{"formula": "MgCd3Se4", "sg": "R3m", "case": "on the lattice of MgCd3S4", "xc": "DD-RSH-CAM", "calculated smallest direct gap [eV]": 2.662}
{"formula": "WHf2Sb", "sg": "P4/mmm", "xc": "r2SCAN", "volume [Å³ per atom]": 19.8}
{"formula": "IrSi", "sg": "P4/nmm", "xc": "HSEsol+SOC", "density of states within about 0.2 eV of the Fermi level [states/eV per atom]": 0.481, "mean Fermi velocity [10⁵ m/s]": 5.728}
{"formula": "Rh3V2Nb", "sg": "P4/mmm", "xc": "PBEsol", "bulk modulus [GPa]": 252}
{"formula": "SnPtScLi", "sg": "F-43m", "xc": "AM05", "formation energy [eV per atom]": -0.95}
{"formula": "Li4Te3S", "sg": "P1", "xc": "PBEsol", "bulk modulus [GPa]": 27}
{"formula": "AlGa3As2Sb2", "sg": "R3m", "xc": "r2SCAN", "shear modulus (Hill average) [GPa]": 37.11, "Young's modulus (Hill average) [GPa]": 92.43, "elastic constant C11 [GPa]": 113.3, "elastic constant C12 [GPa]": 36.12, "elastic constant C13 [GPa]": 29.55, "elastic constant C33 [GPa]": 127.5}
{"formula": "Cu3Nb", "sg": "I4/mmm", "case": "on the lattice of NbAl3", "xc": "r2SCAN", "mean distance to the nearest neighbour [Å]": 2.709, "mean distance from the Cu site to its 12 nearest neighbours [Å]": 2.819}